Computed values

NbPt<sub>5</sub>Cu<sub>2</sub> in C2/m, neutral antisite Nb on the Pt sublattice (next to 4 Nb and 8 Pt), 32-atom cell, from the pure elements
functional: MACE-MPA-0 (machine-learned potential)
ΔE<sub>f</sub>: -0.19 eV